Simulation summary

With r²SCAN-D4/SMD//B3LYP-D4, we obtain for the aqueous oxidation of the Si-Si bond of Si(GeH3)(SiH3)(OH)-SiH3 (a cluster model of SiGe) by H2O2 (3 further explicit waters, etchant at 1 mol/L, multistep oxidation) (remark: this method missed its lab check; in ωB97M-V/SMD it lies below a neighboring minimum, so is no barrier from that side) a G(TS1) − G(separated reactants) for Si–O bond formation with H transfer at 25 °C of 57.7 kJ/mol.
With DFT-r2SCAN, we obtain for Al [Fm-3m] (pulled along [100] under a steady isostatic pressure of 8 GPa, otherwise free to deform, stress and strain zeroed after pressurization) a ΔV/V_0 at 15% tensile strain of 7.7 %.